Simulation summary

1T-TaS₂ (P3̄m1), O_S, x_O = 25%
functional: r2SCAN+D3(BJ)
lattice constant a: 3.279 Å
lattice constant c: 5.616 Å
mean distance from the doped site to its 3 nearest neighbours: 2.115 Å
change in volume per atom: -9.761 %

rhombohedral Ti₃WRu₄ (R3̄m), Ru_Ti⁰ (site 2 of 2), pure-element reservoirs, 32-atom supercell
functional: optB88-vdW
remark: doubtful: it includes the strain energy of another functional's geometry
formation energy: 1.51 eV

rhombohedral PtNi₃ (112̄0) (R3̄m), slab thickness = 6.5 Å
functional: DFT (PBEsol)
mean distance to the nearest neighbour: 2.390 Å
distance between the film's outermost nuclei: 5.332 Å
shortest distance between two atoms: 2.322 Å

orthorhombic Al₄NPAs₂ (Pmm2), C_N, 1 in every 4 substituted
functional: r2SCAN meta-GGA
density of states within about 0.4 eV of the Fermi level: 0.166 states/eV per atom